When In3Ga2P3As2 in R3m (at 2 GPa) is calculated with r2SCAN+D4, the mean atomic volume is 23.7 Å³ per atom.

We ran PBE on Tm4Zr5Fe2As4 in P4/mbm and found that its ΔEf is -0.69 eV/atom.

When Mg2Co3Cu3C2 in P-4m2 (at 7.5 GPa) is calculated with PET-OMat-S (machine-learned potential), the mean atomic volume is 11.0 Å³ per atom.

We ran PET-OMAD-S (machine-learned potential) on W5Ge3 in I4/mcm and found that its mean atomic volume is 15.0 Å³ per atom.